Simulation summary

formula; space group; case; method; remark; result
clean Mo(110); -; ordered monolayer of the thiol C6HF5S (R-SH → RS* + ½ H2, R = pentafluorophenyl); r²SCAN+rVV10 on rev-vdW-DF2 geometries; "not checked against measurements; a small difference, which magnifies errors"; reaction energy per added molecule (on going from 3.58 to 4.09 per nm², negative if favourable) -3.0 eV
monoclinic hafnium(IV) oxide; -; (C_O + Sc_Hf) complex, +3 charge state, on the oxygen site with 3 hafnium neighbors between 2.04 and 2.14 Å; DFT-r2SCAN; such values missed their lab check, which had only other elements; "initial-state Hf 4f binding-energy shift from the perfect crystal (one atom 3.0 Å from the defect's centre, the lower in value of 2 sorts there) 0.47 eV; initial-state Hf 4f binding-energy shift from the perfect crystal (one atom 3.0 Å from the defect's centre, the higher in value of 2 sorts there) 0.68 eV; initial-state Hf 4f binding-energy shift from the perfect crystal (one atom 3.3 Å from the defect's centre) 1.07 eV; initial-state Hf 4f binding-energy shift from the perfect crystal (one atom 4.1 Å from the defect's centre) 0.88 eV"
initially bare W(110), after adsorbing 7.1 I per nm²; -; reaction 1/2 I2(g) → I(surface), 0.85 nm² cell; r²SCAN+rVV10; this method missed its lab check; "mean reaction energy (from zero up to this coverage) -2.30 eV; mean reaction energy (from 4.7 per nm² up to this coverage) -1.47 eV"
germanium (Ge); -; (P_Ge + V_Ge) complex, most stable configuration of each charge state; DFT-r2SCAN; -; "relaxation volume (charge -2, Fermi level at the valence band top) -20.2 Å³; relaxation volume (charge -2, Fermi level at the conduction band bottom) -35.2 Å³; slope of the formation energy with tensile biaxial strain in the (001) plane (charge -2, Fermi level at the valence band top, minimum over orientations) 98 meV/%; slope of the formation energy with tensile biaxial strain in the (001) plane (charge -2, Fermi level at the valence band top, maximum over orientations) 158 meV/%; slope of the formation energy with tensile strain under uniaxial stress along [110] (charge -2, Fermi level at the valence band top, minimum over orientations) 18 meV/%; slope of the formation energy with tensile strain under uniaxial stress along [110] (charge -2, Fermi level at the valence band top, maximum over orientations) 137 meV/%"
monoclinic zirconium(IV) oxide; -; (Nb_Zr + Sr_Zr) complex, most stable configuration of each charge state; DD-r²SCAN; "the supercell may bias an open shell's anisotropy; not checked against measurements"; "lowest principal value of the elastic dipole (positive if it expands the crystal) (charge -2, Fermi level at the valence band top) 7.4 eV; middle principal value of the elastic dipole (positive if it expands the crystal) (charge -2, Fermi level at the valence band top) 14.2 eV; highest principal value of the elastic dipole (positive if it expands the crystal) (charge -2, Fermi level at the valence band top) 22.1 eV"
vitreous As2Se3; -; reaction As-Se + HF → As-F + H-Se of one molecule with one As-Se bond, site selected as typical, As–Se distance 2.4 Å, first shell of 3 Se for the attacked As and 2 As for the leaving Se, As–Se–As = 100°; r²SCAN on r²SCAN+rVV10 geometries; "barely checked against measurements; a learned potential made the glass; probably about 0.2 eV too low, to judge by coupled cluster on molecules; the highest of 2 saddles"; "transition-state energy (relative to the free gas and the empty glass) 1.19 eV; activation barrier (from the molecule's lowest state beside the bond) 1.45 eV"
bare, unpassivated (100) MgO; -; Cl atom (bonded to Ta) of intact adsorbed TaCl5, 0.71 nm⁻² coverage; r²SCAN+rVV10; a bond of the surface opens; "bond length Cl-Ta 2.34 Å; height above the adsorbate-free surface's top heavy atom 5.0 Å"
uncoated rutile-phase TiO2(110); -; ordered monolayer of the amine C18H39N (R-NH2 → RNH2*, R = octadecyl); r²SCAN+rVV10 on rev-vdW-DF2 geometries; "not checked against measurements; sensitive to the slab's thickness; a small difference, which magnifies errors; at one density or more, not every molecule is bonded to the surface"; reaction energy per added molecule (on going from 3.49 to 5.23 per nm², negative if favourable) -1.9 eV
α-Al2O3; R-3c; La on Al's site next to a vacancy of Al, charge -3, atom: O with 2 Al at 1.72 to 1.80 Å and 1 La at 2.06 Å, 2.0 Å from the defect; DFT-r2SCAN; -; "Bader charge of O (ground state) -1.52 e; change in the Bader charge of O (from the perfect crystal) 0.15 e"
a-In-Ga-O (cation ratio In:Ga = 1:5); -; "O atom (bonded to 3 Ga; 3.35 Å from the defect) at interstitial H (charge -1; as a hydroxyl; nearest metals Ga at 2.6 Å, Ga at 2.7 Å, Ga at 2.8 Å, Ga at 2.9 Å and Ga at 3.0 Å)"; LAK on r²SCAN geometries; "such values missed their lab check; a learned potential made the glass; metals trap two of the electrons, and in HSE06 such forms are almost never as stable as charge +1; includes a lasting rearrangement of the glass"; quadrupole coupling C_Q of ¹⁷O 3.33 MHz
RuAl-on-RuAl(110) atomic layer deposition (thermal, RuH2(PF3)4 → AlH3(N(CH3)3), Al/Ru-terminated substrate); -; doses: 10 Pa for 2 s then 100 Pa for 10 s, with 5 s purges; a mean-field microkinetic model on optB88-vdW//rev-vdW-DF2 (worse than guessing on published processes); "this model missed its lab check; growth from the precursor alone may be false; the cycles deposit an excess of the co-reactant's metal, with solid AlP favoured; the co-reactant alone keeps depositing its own metal; the precursor alone deposits more if its residues can form a compound; not yet steady"; "net Al growth per cycle (300 °C) 1.2e+07 atoms/nm²; net Ru growth per cycle (300 °C) 0.038 atoms/nm²"
bare Ta(110); -; "reaction Ti(NMe2)3* → Ti(NMe2)2* + NMe2* (further dissociation; following Ti(NMe2)4 → Ti(NMe2)3* + NMe2*; the grafted Ti is bonded to three Ta of the surface), 1.23 nm² cell"; r²SCAN+rVV10; "not checked against measurements; a structure isn't fully relaxed; the starting surface has a lower form"; "activation barrier 0.67 eV; reverse barrier 0.06 eV"
MFM capacitor at V = 0 (film: Pca21 Hf0.5Zr0.5O2 (111), both electrodes: Ru (0001)); -; film of 6 cation layers, cation-ordered alloy, lattice-matched hcp Ru, sharp interfaces and one domain, cubic fluorite as the P = 0 reference, first metal plane of the top electrode made of Pt, P down, away from the top interface; HSE06 band edges on the r²SCAN+rVV10 line-up; this method missed its lab check; "electron barrier (interface that the polarization points away from) 2.75 eV; electron barrier (interface that the polarization points toward) 2.49 eV; hole barrier (interface that the polarization points away from) 2.99 eV; hole barrier (interface that the polarization points toward) 3.26 eV"
bare CoSi2(111), ending in a Si-Co-Si trilayer; -; ordered monolayer of the thiol C12H26S (R-SH → RS* + ½ H2, R = dodecyl), 5.47 molecules/nm², 2 per cell; r²SCAN+rVV10 on rev-vdW-DF2 geometries; "this kind of calculation missed its lab check; such changes were mostly too negative"; change in work function on coating -2.56 eV
dissociation of adsorbed N2H4 into 2 adsorbed NH2 on Ir(111) at a Cl precoverage of 7.8 nm⁻²; -; 1.03 nm² cell; r²SCAN+rVV10//rev-vdW-DF2; "not checked against measurements; the layer rearranges into a higher form than its reference, and a lower one may exist; the search may have missed a lower arrangement of the layer"; reaction energy (each species adsorbed separately) 0.39 eV
In-Ga-Zn oxide (amorphous, 1:2:1 metal atomic ratio); -; "In atom (bonded to 5 O; to 6 O without the defect; 2.24 Å from the defect) at an O vacancy holding one H (charge +1; as H on metal; the missing O was bonded to 2 In, 1 Ga and 1 Zn; nearest metals Zn at 2.0 Å, In at 2.2 Å, In at 2.3 Å, Ga at 2.5 Å and In at 3.3 Å)"; DFT-r2SCAN; "not checked against measurements; a learned potential made the glass; without the cell's charged background, about 0.2 eV higher per unit of positive charge; with the core hole its sign may differ"; "initial-state In 1s binding-energy shift (relative to its element's mean in the defect-free film) 0.29 eV; initial-state In 1s binding-energy shift (relative to the same atom without the defect) 0.61 eV"
V_N–2F complex near the Al2SiO5/GaN(0001) interface; -; d = 1.5 Å into GaN, interface 1: Ga-polar GaN(0001)/Al2SiO5; DFT-r2SCAN; "one site in one model; the defect moves or rebonds away from this site; includes a wider rearrangement of the stack; not checked against measurements"; "binding energy (positive if bound) relative to 2 separate atoms of interstitial F 5.1 Å into the GaN (Fermi level at the VBM of GaN) 6.17 eV; binding energy (positive if bound) relative to 2 separate atoms of interstitial F 5.1 Å into the GaN (Fermi level at mid-gap of GaN) 6.17 eV"
Hf0.5Zr0.5O2 (polar orthorhombic Pca2₁) doped with Lu on 6.25% of the cation sublattice and charge-balanced by vacancies on 1.56% of O sites; -; in-plane lattice fixed to the polar phase's (111) plane at 0% biaxial strain, most stable orientation of this phase, one Hf15Zr15Lu2O63 special quasirandom structure; r²SCAN+rVV10; not checked against measurements; energy relative to the polar Pca21 film 0.0 meV per formula unit
the gas-phase protolysis Ti(N(CH3)2)2Cl2 + N2H4 → Ti(N(CH3)2)2(NH2NH)Cl + HCl; -; -; ωB97M-V//ωB97X-D3(BJ); "this method missed its lab check on activation energies; DFT didn't confirm the whole path"; transition-state enthalpy at 298 K (relative to the separated reactants, singlet path, step 1 of 2) 7.5 kJ/mol
C on the Si site at the coincidence interface between tetragonal MoSi2(110) and N-terminated TaN(0001) in the WC structure; -; A = 0.71 nm² per solute, coincidence lattice of 4:9 surface meshes, azimuthal rotation 0.1°, TaN strained by 2.8% and 2.5%; DFT-PBEsol; "the same calculation in r2SCAN missed its lab check; an idealized interface, with no sites tried inside the TaN; the fracture surfaces are metastable"; Rice-Wang change in the work of separation per solute atom (negative if embrittling) (solute on the TaN fracture surface) 1.68 eV
Bi at an Ti site in a-Ti38B25N37; -; mean of the per-site values; DFT-r2SCAN; a learned potential made the glass; "Bader charge of Bi 0.51 e; Bader volume of Bi 22.1 Å³; magnetic moment of Bi 0 μB; distance from Bi to its nearest atom 2.29 Å"
decomposition of CH3CN* to CH2CN* + H* on the Al/Co termination of CoAl(110) in the presence of preadsorbed aluminum (14.3 atoms/nm²); -; supercell area of 0.91 nm²; rev-vdW-DF2; not checked against measurements; reaction energy (each species adsorbed separately) -0.32 eV
niobium-doped c-SrTiO3 (Pm-3m) (Nb on 6.25% of Ti sites, 1.0×10²¹ Nb atoms per cm³); -; neutral dopants on a regular lattice, r2SCAN cell of the dopant-free crystal, SOC off; TASK on r²SCAN geometries; "the same calculation in HSE06 missed its lab check; forms that distort the whole host were lower"; calculated change in the band gap on doping (between the host-like band edges) 0.108 eV
diamond cubic Si; Fd-3m; Ga on Si's site next to interstitial Co, charge 0, spin 1, about C3v symmetry, nucleus: Si with 4 Si at 2.35 to 2.36 Å, 4.52 Å from the atom with the most spin, mean of 3 alike; PBEsol on HSE06 geometries; -; net spin on the atom (in its Voronoi cell) 0.008 electrons